{"compound": "InGaZnO4", "space_group": "P2/m", "system": "W on In's site next to Zn on Ga's site, Ga and Zn ordered in rows, charge +1, spin 1/2, on the In site with 6 O at a mean 2.19 Å, about C1 symmetry, nucleus: W with 6 O at 1.87 to 2.07 Å, part of the defect and with the most spin", "method": "PBEsol on HSE06 geometries", "remark": "transition-metal guests' couplings missed their lab check; much of the isotropic part may be the PAW potential's error; the PAW potential made test molecules' isotropic parts too large; the orbital term is left out, and may be large; the isotropic part lacks core polarization", "tungsten-183 isotropic HFCC [MHz]": -32.8}
{"compound": "β-Ga2O3", "space_group": "C2/m", "system": "W on Ga's site, charge +1, spin 1, on the Ga site with 6 O at a mean 2.00 Å, about C1 symmetry, nucleus: W with 6 O at 1.95 to 2.11 Å, part of the defect and with the most spin", "method": "PBEsol on HSE06 geometries", "remark": "transition-metal guests' couplings missed their lab check; much of the isotropic part may be the PAW potential's error; the PAW potential made test molecules' isotropic parts too large; the orbital term is left out, and may be large; the isotropic part lacks core polarization", "tungsten-183 isotropic HFCC [MHz]": -82.8}